Calculated properties

TiNb2Mn3 (space group P4/mmm) (+1% uniaxial strain along [100], other dimensions held) was studied in r2SCAN, where its N(E) within ~0.2 eV of EF equals 0.523 states/eV per atom, its spin polarisation near the Fermi level equals -47.89 %, its largest single-site spin moment (m_max) equals 0.590 μB, its E_strained − E_unstrained equals 1.608 meV/atom and its uniaxial stress (tension positive) equals 3.780 GPa. Within MS-PBEl, HfZrCrMo3 (space group R3m) (remark: doubtful: the average over energy may be far from the value at the Fermi level itself, and can even change the other way) is found to have a N(E) within ~0.2 eV of EF of 0.568 states/eV per atom.